Simulation summary

We ran rev-vdW-DF2 on an adlayer of chd on Rh(100) (1.16 nm² cell, chd: 1,3-cyclohexadiene) (remark: not checked against measurements; at best metastable in rev-vdW-DF2; a forced packing, past saturation; lies above a mixture of thinner and denser layers in rev-vdW-DF2) and found that its average E_ads at 4.3 adsorbates/nm², negative for exothermic adsorption is -0.89 eV.

When an adlayer of NO on Ir(100) (1.19 nm² cell) is calculated with RPBE//rev-vdW-DF2, the average E_ads at 11.8 adsorbates/nm², negative for exothermic adsorption is -1.68 eV and the average E_ads at 13.4 adsorbates/nm², negative for exothermic adsorption is -1.51 eV.